| Compound | Symmetry | System | Theory | Remark | Electron effective mass [m_e] |
|---|---|---|---|---|---|
| Pb4 S1 Se2 Te1 | Cmme, no. 67 | - | r²SCAN | doubtful | 0.17 |
| C2Cl4N3P | Cmcm | -3% uniaxial strain along [001], other dimensions held | HSE06+D3 | doubtful | 3.62 |
| Ga1 Ir1 Mg1 Ti1 | F-43m, no. 216 | - | GGA-PBEsol | - | 0.89 |
| Cl6 K1 Na1 Pu1 | Cm, no. 8 | - | MGGAC | doubtful | 6.33 |